LDA predicts that TlGaPBi [Cc] has a DOS within ~0.2 eV of EF of 0.040 states/eV per atom.

PBEsol gives Na2TlPO4 [Imm2, no. 44] (remark: without LO-TO splitting) a highest optical phonon frequency at Γ of 996 cm⁻¹.

PBEsol gives Ba2ZrSnO6 [Fm-3m, no. 225] (remark: without LO-TO splitting) a highest optical phonon frequency at Γ of 770 cm⁻¹.

PET-OMat-S (machine-learned potential) predicts that CuHg2GaSe4 [I-42m, no. 121] (remark: without LO-TO splitting) has a highest optical phonon frequency at Γ of 210 cm⁻¹.

PBEsol predicts that Au2MnZrSe4 [Fmm2, no. 42] has an E_f of -0.35 eV/atom.

PBEsol gives Bi2S2Se [Immm] an E_f of -0.32 eV/atom.

PBEsol predicts that Li3H3I2ClBr3 [Cm] (+1% biaxial strain in the (001) plane, other dimensions held) has a strain energy of 0.409 meV per atom and a direction-averaged in-plane stress σip (positive for tension) of 0.260 GPa.

WC predicts that Ti2VSn [Ama2, no. 40] has a theoretical band gap of 0.00 eV.

PBEsol gives GaAl3N3P [Amm2, no. 38] a bulk modulus K of 149 GPa.

MACE-MPA-0 (machine-learned potential) gives TiAuAl2 [P4/mmm, no. 123] (remark: without LO-TO splitting) a highest optical phonon frequency at Γ of 286 cm⁻¹.

SCAN gives Al5P4As [I-4m2, no. 119] (remark: doubtful) a me* of 0.34 m_e.

HSE06+D3(BJ) predicts that C4F12P2 [P-1, no. 2] (pressure: 1.5 GPa) (remark: without LO-TO splitting) has a highest optical phonon frequency at Γ of 1241 cm⁻¹.

PET-OMat-S (machine-learned potential) predicts that Sn2SiC [P3m1, no. 156] (+1% uniaxial strain parallel to [0001]) (remark: without LO-TO splitting) has a highest optical phonon frequency at Γ of 480 cm⁻¹.

TASK gives MgCd4O5 [I-4] a hole eff. mass (directional harmonic avg.) of 0.761 m_e.

PBEsol predicts that ScNiCoIn [F-43m, no. 216] has a Debye temperature from elastic constants of 378.7 K.

evGW0@r²SCAN gives CsRb2Au3P2 [R-3m, no. 166] a theoretical band gap of 1.96 eV.